{"compound": "CH3NHCH(ads) → CH3NHC(ads) + H(ads) on CoAl(110) with mixed Al/Co termination", "method": "rev-vdW-DF2", "remark": "not checked against measurements", "ΔEr (each adsorbed species calculated separately) [eV]": -0.98}
{"compound": "Rh(acac)(CO)2 adsorbed on Rh(111) precovered with 1.3 acac per nm²", "system": "1.57 nm² cell, acac: acetylacetonate", "method": "optB88-vdW//rev-vdW-DF2", "remark": "the same calculation in rev-vdW-DF2 missed its lab check on clean surfaces", "surface binding energy of the adsorbate, Eb (negative if bound) [eV]": -3.30, "adsorption energy relative to that on the clean surface (positive = destabilized) [eV]": -0.03}
{"compound": "180° polarization domain wall on (11-20) in wurtzite-structure BeO", "system": "armchair inversion domain wall, biaxial strain of +2% normal to the polar axis", "method": "HSE06 on r2SCAN+rVV10 geometries", "remark": "not checked against measurements", "EDW [mJ/m²]": 216, "DW migration barrier (whole wall, one step) [mJ/m²]": 269.5}
{"compound": "Fd-3m Si_(1−x)B_x with x = 0.781% (3.9×10²⁰ substitutional B atoms per cm³)", "system": "periodic dopants in charge state q = 0, undoped lattice parameters from r2SCAN, w/o SOC", "method": "LAK on r2SCAN geometries", "remark": "the same calculation in HSE06 missed its lab check", "calculated ΔEg (undoped host, same hole density, jellium background) [eV]": 0.008, "optical effective mass of the undoped host with the same number of holes in a jellium background [m0]": 0.361, "bare plasma energy of the undoped host with the same number of holes in jellium [eV]": 1.22}